Relaxed structures from a DFT study of a free-standing (110) film of 8 cation layers cut from monoclinic (P21/c) HfO2; with 3 × (O replaced by NH) on each face per 38 Å² cell

They can include metastable forms, forms that only their symmetry keeps from distorting, and reference structures, such as a clean host or a free molecule. Many lattices were held, and may come from another functional. Learned potentials proposed many of the starting structures, and made any amorphous part.

A film (6 H, 16 Hf, 6 N and 26 O atoms), relaxed in r2SCAN+rVV10:
54
Lattice="5.2489 0 0 -0.8223 7.2154 0 0 0 28.8" pbc="T T F"
H 2.549 2.12 6.994
H 1.223 6.919 7.117
H 2.085 5.549 7.22
N 3.249 2.207 7.721
N 1.953 6.459 7.651
O 0.551 1.998 8.046
Hf 4.635 3.716 8.338
O 4.537 5.75 8.307
Hf 4.46 0.44 8.41
O 1.196 4.116 9.239
Hf 1.986 2.181 9.596
Hf 1.08 6.069 9.85
O 0.652 0.509 10.049
N 3.273 0.476 10.039
O 3.778 3.382 10.018
O -0.296 5.483 11.486
O 2.316 5.537 11.486
O 1.875 2.726 11.609
Hf 4.532 0.048 11.722
Hf 3.645 3.863 12.01
O 4.486 2.019 12.306
O 1.095 0.328 12.875
Hf 1.09 5.723 13.257
Hf 1.029 2.291 13.411
O 2.894 6.828 13.562
O 2.417 4.003 13.747
O -0.206 4.078 13.664
O 4.955 1.75 15.135
O 2.332 1.824 15.052
O 1.032 6.214 15.237
Hf 3.72 3.537 15.389
Hf 3.659 0.104 15.542
O 3.654 5.5 15.924
O 0.262 3.808 16.493
Hf 1.104 1.965 16.789
Hf 0.217 5.78 17.077
O 2.873 3.101 17.19
O 2.433 0.291 17.312
O 5.046 0.344 17.313
O 4.097 5.318 18.75
O 0.972 2.444 18.781
N 1.476 5.351 18.76
Hf 2.846 6.974 18.949
Hf 2.763 3.646 19.204
O 3.554 1.712 19.559
Hf 0.289 5.387 20.389
O 0.211 0.076 20.492
Hf 0.114 2.11 20.461
O 4.198 3.828 20.753
N 1.5 3.619 21.078
N 1.973 6.585 21.147
H 2.663 0.28 21.577
H 2.704 6.126 21.682
H 2.199 3.708 21.806

A film (6 H, 16 Hf, 6 N and 26 O atoms), relaxed in r2SCAN+rVV10:
54
Lattice="5.2489 0 0 -0.8223 7.2154 0 0 0 28.8" pbc="T T F"
H 2.527 2.127 6.999
H 1.201 6.925 7.122
H 2.063 5.555 7.225
N 3.228 2.214 7.725
N 1.932 6.465 7.656
O 0.53 2.005 8.05
Hf 4.615 3.723 8.341
O 4.516 5.757 8.311
Hf 4.44 0.447 8.413
O 1.176 4.123 9.243
Hf 1.966 2.188 9.6
Hf 1.061 6.075 9.856
N 3.253 0.483 10.043
O 3.759 3.388 10.022
O 0.632 0.516 10.052
O -0.316 5.489 11.489
O 2.298 5.543 11.493
O 1.856 2.734 11.613
Hf 4.514 0.053 11.723
Hf 3.626 3.868 12.013
O 4.469 2.025 12.31
O 1.08 0.334 12.875
Hf 1.072 5.73 13.265
Hf 1.011 2.293 13.417
O 2.881 6.835 13.566
O -0.22 4.084 13.666
O 2.401 4.001 13.757
O 2.317 1.821 15.069
O 4.94 1.765 15.132
O 1.014 6.225 15.237
Hf 3.71 3.533 15.388
Hf 3.634 0.109 15.541
O 3.657 5.51 15.907
O 0.259 3.812 16.511
Hf 1.105 1.983 16.808
Hf 0.158 5.773 17.094
O 2.873 3.11 17.189
O 5.03 0.382 17.289
O 2.409 0.237 17.354
O 1.504 5.321 18.743
O 1.044 2.439 18.813
N 4.135 5.329 18.799
Hf 2.895 6.973 18.933
Hf 2.867 3.632 19.237
O 3.694 1.742 19.514
Hf 0.235 5.379 20.396
Hf 0.195 2.112 20.508
O 0.291 0.096 20.656
O 4.249 3.796 20.892
N 1.574 3.66 21.029
N 2.024 6.565 21.035
H 2.699 0.238 21.504
H 2.74 6.086 21.572
H 2.215 3.804 21.801
